LDA run on Bi2Ir in Fm-3m finished: bulk modulus = 120 GPa
PBEsol run on BeAl2Se4 in I-4 finished: bulk modulus = 49 GPa
PET-OMAD-S (machine-learned potential) run on ordered HgS0.4Se0.6 in R3m finished: bulk modulus = 53 GPa
PET-OMat-S+D3(BJ) (machine-learned potential) run on In7As4Sb3 in R3m finished: bulk modulus = 47 GPa
PET-OMAD-S (machine-learned potential) run on Y2InSi in Amm2 finished: bulk modulus = 71 GPa
PET-OMAD-S (machine-learned potential) run on LaYV2O8 in I-4 finished: bulk modulus = 130 GPa
PBEsol run on MgAuPd2 in P4/mmm finished: bulk modulus = 148 GPa
PBEsol run on AgCdPO4 in I-4 finished: bulk modulus = 65 GPa